Calculated properties

[DD-RSH-CAM] Ga3AlP4 in No. 215, substitutional silver on the aluminum site, an ordered alloy: spectral width of the emission at room temperature (e⁻ capture, initial q = -1) = 0.25 eV
[HSE06] Ge4SeS3 in No. 2, substitutional arsenic on the selenium site, an ordered alloy (remark: not checked against measurements): spectral width of the emission at room temperature (e⁻ capture, initial q = 0) = 0.28 eV